{"formula": "tetragonal TaTiNb2Zn12", "sg": "I4/mmm, no. 139", "xc": "HSEsol", "computed bandgap [eV]": 0.00}
{"formula": "orthorhombic YPt4Ge", "sg": "Pmma, no. 51", "case": "(001) surface plane, 13.7 Å thick film", "xc": "HISS", "computed bandgap [eV]": 0.00}
{"formula": "orthorhombic CdHg4STe4", "sg": "Imm2, no. 44", "case": "(010) surface plane, 11.3 Å thick film", "xc": "HSE06", "computed bandgap [eV]": 1.23}
{"formula": "La2Cu6P3", "sg": "P-62m", "case": "(10-10) surface, 12.4 Å film", "xc": "BEEF-vdW", "computed bandgap [eV]": 0.00}